DFT results

crystal & system & method & remark & result \\
\hline
InGaZnO$_4$ in a low-density amorphous state at 5.53 g/cm³ & In atom (bonded to 5 O and 1 H; to 5 O without the defect; 2.04 Å from the defect) at interstitial H (charge -1; as H on metal; nearest metals In at 1.9 Å, In at 2.0 Å, In at 3.6 Å, In at 3.7 Å and In at 3.7 Å) & r2SCAN meta-GGA & such values missed their lab check, which had only other elements; a learned potential made the glass; usually not the lowest form at this charge & quadrupole coupling C_Q of ¹¹⁵In -206 MHz; field-gradient asymmetry η 0.68 \\
a-In-Ga-O (cation ratio In:Ga = 2:1) & In atom (bonded to 5 O; 3.72 Å from the defect) at interstitial H (charge +1; as a hydroxyl; nearest metals Ga at 2.5 Å, Ga at 2.6 Å, In at 2.7 Å, In at 2.8 Å and In at 2.9 Å) & r2SCAN meta-GGA & such values missed their lab check, which had only other elements; a learned potential made the glass; the sign means little, as η is near 1 & quadrupole coupling C_Q of ¹¹⁵In -196 MHz; field-gradient asymmetry η 0.90 \\
amorphous In-Zn oxide (In:Zn = 1:1) & In atom (bonded to 5 O at 2.07 to 2.18 Å), defect-free, quenched sample 1 & r²SCAN with semicore states & such values missed their lab check, which had only other elements; a learned potential made the glass & quadrupole coupling C_Q of ¹¹⁵In 99 MHz \\
amorphous In-Ga-Zn-O (In:Ga:Zn = 1:1:2) & In atom (bonded to 5 O; 3.90 Å from the defect) at interstitial H (charge -1; as H on metal; nearest metals Zn at 1.7 Å, Zn at 1.7 Å, Zn at 2.7 Å, In at 2.9 Å and Zn at 3.0 Å) & HSE06 on r²SCAN geometries & such values missed their lab check, which had only other elements; a learned potential made the glass; usually not the lowest form at this charge & quadrupole coupling C_Q of ¹¹⁵In 235 MHz \\
amorphous In-Zn oxide (In:Zn = 1:3) & In atom (bonded to 5 O at 2.08 to 2.19 Å), defect-free, quenched sample 1 & HSE06 on r²SCAN geometries & such values missed their lab check, which had only other elements; a learned potential made the glass & quadrupole coupling C_Q of ¹¹⁵In 240 MHz \\
amorphous In-Ga-Zn oxide (In:Ga:Zn = 3:1:1) & In atom (bonded to 5 O at 2.01 to 2.33 Å), defect-free, quenched sample 4 & HSE06 on r²SCAN geometries & such values missed their lab check, which had only other elements; a learned potential made the glass & quadrupole coupling C_Q of ¹¹⁵In -375 MHz \\
a-In$_2$O$_3$ & In atom (bonded to 5 O at 2.08 to 2.23 Å) (the lower in coupling of 2 such), defect-free, melt-quenched sample 2 & r²SCAN with semicore states & such values missed their lab check, which had only other elements; a learned potential made the glass & quadrupole coupling C_Q of ¹¹⁵In -220 MHz \\
amorphous In-Ga-Zn-O (In:Ga:Zn = 1:2:1) & In atom (bonded to 6 O; 3.28 Å from the defect) at an O vacancy holding one H (charge -1; as H on metal; the missing O was bonded to 1 In, 2 Ga and 1 Zn; nearest metals Ga at 1.8 Å, In at 2.0 Å, In at 2.2 Å, Zn at 2.5 Å and In at 3.2 Å) & r2SCAN meta-GGA & such values missed their lab check, which had only other elements; a learned potential made the glass; the structure isn't a minimum in HSE06; metals trap two of the electrons, and in HSE06 such forms are almost never as stable as charge +1 & quadrupole coupling C_Q of ¹¹⁵In -275 MHz; field-gradient asymmetry η 0.45 \\
amorphous In-Ga-Zn oxide (In:Ga:Zn = 3:1:2) & In atom (bonded to 5 O; 2.53 Å from the defect) at an O vacancy holding one H (charge +1; as H on metal; the missing O was bonded to 3 In and 1 Zn; nearest metals Zn at 1.8 Å, In at 2.1 Å, In at 2.5 Å, In at 2.6 Å and Zn at 3.6 Å) & LAK on r²SCAN geometries & such values missed their lab check, which had only other elements; a learned potential made the glass & quadrupole coupling C_Q of ¹¹⁵In -160 MHz \\
amorphous In-Ga-Zn-O (In:Ga:Zn = 5:1:3) & In atom (bonded to 5 O; 2.56 Å from the defect) at interstitial H (charge +1; as a hydroxyl; nearest metals In at 2.5 Å, In at 2.6 Å, In at 2.7 Å, In at 2.7 Å and In at 3.0 Å) & LAK on r²SCAN geometries & such values missed their lab check, which had only other elements; a learned potential made the glass & quadrupole coupling C_Q of ¹¹⁵In -358 MHz \\
a-In-Ga-O (cation ratio In:Ga = 1:1) & In atom (bonded to 5 O; 3.52 Å from the defect) at an O vacancy (charge +2; the missing O was bonded to 1 In and 3 Ga; nearest metals In at 2.0 Å, Ga at 2.3 Å, Ga at 2.5 Å, Ga at 2.6 Å and Ga at 2.9 Å) & r2SCAN meta-GGA & such values missed their lab check, which had only other elements; a learned potential made the glass & quadrupole coupling C_Q of ¹¹⁵In -262 MHz; field-gradient asymmetry η 0.03 \\
amorphous In-Ga-Zn oxide (In:Ga:Zn = 4:1:1) & In atom (bonded to 5 O at 2.08 to 2.23 Å), defect-free, quenched sample 1 & HSE06 on r²SCAN geometries & such values missed their lab check, which had only other elements; a learned potential made the glass & quadrupole coupling C_Q of ¹¹⁵In 278 MHz \\
amorphous In-Ga-Zn-O (In:Ga:Zn = 4:2:3) & In atom (bonded to 5 O at 2.09 to 2.35 Å), defect-free, melt-quenched sample 2 & HSE06 on r²SCAN geometries & such values missed their lab check, which had only other elements; a learned potential made the glass & quadrupole coupling C_Q of ¹¹⁵In -187 MHz \\
amorphous In-Ga-Zn-O (In:Ga:Zn = 2:2:1) & In atom (bonded to 4 O at 2.01 to 2.15 Å), defect-free, melt-quenched sample 1 & HSE06 on r²SCAN geometries & such values missed their lab check, which had only other elements; a learned potential made the glass & quadrupole coupling C_Q of ¹¹⁵In -301 MHz \\
amorphous In-Ga-Zn-O (In:Ga:Zn = 1:3:6) & In atom (with a share of the trapped electrons; neighbours O at 2.05, 2.15, 2.21 and 2.24 Å; nearest metal Ga at 2.60 Å; 4.67 Å from the defect) at an O vacancy holding one H (charge -1; as H on metal; the missing O was bonded to 2 In, 1 Ga and 1 Zn; nearest metals In at 2.0 Å, Zn at 2.0 Å, Ga at 2.5 Å, In at 2.6 Å and Zn at 3.1 Å) & HSE06 on r²SCAN geometries & such values missed their lab check, which had only other elements; a learned potential made the glass; the structure isn't a minimum in HSE06; metals trap two of the electrons, and in HSE06 such forms are almost never as stable as charge +1; includes a lasting rearrangement of the glass; the sign means little, as η is near 1 & quadrupole coupling C_Q of ¹¹⁵In -166 MHz; field-gradient asymmetry η 0.97 \\
amorphous In-Ga-Zn-O (In:Ga:Zn = 2:1:1) & In atom (bonded to 6 O at 2.10 to 2.50 Å), defect-free, melt-quenched sample 7 & LAK on r²SCAN geometries & such values missed their lab check, which had only other elements; a learned potential made the glass & quadrupole coupling C_Q of ¹¹⁵In 254 MHz \\
amorphous In-Zn oxide (In:Zn = 2:1) & In atom (bonded to 6 O; 3.87 Å from the defect) at an O vacancy holding one H (charge -1; as H on metal; the missing O was bonded to 3 In and 1 Zn; nearest metals Zn at 1.8 Å, In at 1.8 Å, In at 2.2 Å, Zn at 2.9 Å and In at 3.2 Å) & HSE06 on r²SCAN geometries & such values missed their lab check, which had only other elements; a learned potential made the glass; it may ionize in a larger cell; metals trap two of the electrons, and in HSE06 such forms are almost never as stable as charge +1 & quadrupole coupling C_Q of ¹¹⁵In 241 MHz \\
amorphous In-Ga-Zn-O (In:Ga:Zn = 10:1:1) & In atom (bonded to 6 O at 2.11 to 2.28 Å), defect-free, melt-quenched sample 3 & r2SCAN meta-GGA & such values missed their lab check, which had only other elements; a learned potential made the glass & quadrupole coupling C_Q of ¹¹⁵In 70 MHz; field-gradient asymmetry η 0.84 \\
amorphous In-Ga oxide (In:Ga = 3:1) & In atom (bonded to 5 O; 3.77 Å from the defect) at an O vacancy holding two H (charge +2; as one H on metal and a hydroxyl; the missing O was bonded to 2 In and 2 Ga; nearest metals Ga at 2.0 Å, In at 2.2 Å, Ga at 2.2 Å, In at 2.7 Å and Ga at 3.4 Å) & r2SCAN meta-GGA & such values missed their lab check, which had only other elements; a learned potential made the glass; the sign means little, as η is near 1 & quadrupole coupling C_Q of ¹¹⁵In 215 MHz; field-gradient asymmetry η 0.94 \\
amorphous In-Ga-Zn-O (In:Ga:Zn = 1:3:2) & In atom (bonded to 4 O; to 6 O without the defect; 3.24 Å from the defect) at interstitial H (charge -1; as a hydroxyl; nearest metals Zn at 2.3 Å, Ga at 2.4 Å, Ga at 2.4 Å, In at 2.8 Å and In at 3.2 Å) & r2SCAN meta-GGA & such values missed their lab check, which had only other elements; a learned potential made the glass; metals trap two of the electrons, and in HSE06 such forms are almost never as stable as charge +1; includes a lasting rearrangement of the glass & quadrupole coupling C_Q of ¹¹⁵In -360 MHz; field-gradient asymmetry η 0.82 \\
amorphous In-Ga-Zn oxide (In:Ga:Zn = 1:1:4) & In atom (bonded to 5 O; 3.45 Å from the defect) at interstitial H (charge -1; as H on metal; nearest metals Zn at 1.6 Å, Zn at 2.0 Å, Zn at 2.5 Å, Zn at 2.7 Å and Zn at 3.1 Å) & HSE06 on r²SCAN geometries & such values missed their lab check, which had only other elements; a learned potential made the glass; usually not the lowest form at this charge & quadrupole coupling C_Q of ¹¹⁵In -207 MHz \\
amorphous In-Ga-Zn oxide (In:Ga:Zn = 2:1:2) & In atom (bonded to 6 O at 2.08 to 2.25 Å), defect-free, quenched sample 2 & LAK on r²SCAN geometries & such values missed their lab check, which had only other elements; a learned potential made the glass; the sign means little, as η is near 1 & quadrupole coupling C_Q of ¹¹⁵In 176 MHz \\